Computed values

Compound & System & Theory & Remark & (0/-1) charge transition level above the VBM at -2% biaxial strain in the (001) plane [eV] \\
\hline
wurtzite aluminum nitride & silver on the aluminum site (Ag_Al), global-minimum configuration found for each charge state & HSE06 hybrid DFT & it may have changed its form; not checked against measurements & 2.109 \\